Calculated properties

| formula | system | functional | remark | result |
|---|---|---|---|---|
| adsorbate-free Mo(110) | band of the C-H stretch of CH3 bonded to three Mo (the lower in wavenumber of 2 such; one mode per cell) at the reacting site after the step Pt(MeCp)Me3 → Pt(MeCp)Me2* + Me*, in-plane cell area of 1.1 nm² | r2SCAN+rVV10 | other bonds also changed, which the equation doesn't show; the product may have lower forms | mean length of the bonds involved in the stretch 1.127 Å; k<sub>∥</sub> (Cartesian, interatomic, along the bond) 22.2 eV/Å² |
| (101) surface of α-cristobalite SiO<sub>2</sub> with 4.9 Q³ silanols/nm² | band of the O-H stretch of OH bonded to Hf (the highest in wavenumber of 3 such; one mode per cell) at the reacting site before the step Hf-O-H* + SiMe3(NMe2) → Hf-O-SiMe3* + HNMe2 (earlier: HfCl4 binds at O-H and loses Cl as HCl, then H2O replaces the grafted group's Cl with OH, releasing HCl (three times)), in-plane cell area of 1.6 nm² | PBEsol | - | mean length of the bonds involved in the stretch 0.964 Å |
| bare amorphous InGaZnO<sub>4</sub> | band of the Al-C stretch of CH3 bonded to Al (mixed with the motion of the slab's own bonds; one mode per cell) at the reacting site after the step AlMe2* → AlMe* + Me* (earlier: AlMe3 monomer dissociates at its bond to Me), in-plane cell area of 1.2 nm² | r2SCAN+rVV10 | one small patch, and a learned potential made the glass; the product may have lower forms | mean length of the bonds involved in the stretch 1.936 Å; k<sub>∥</sub> (Cartesian, interatomic, along the bond) 12.8 eV/Å²; contribution of the assigned motion to the band 35 % |
| adsorbate-free Pt(111) | band of the Ru-O stretch of O bonded to Ru (one mode per cell) at the reacting site after the step RuO4 → RuO3* + O*, in-plane cell area of 1.1 nm² | rev-vdW-DF2 | the product may have lower forms | mean length of the bonds involved in the stretch 1.685 Å |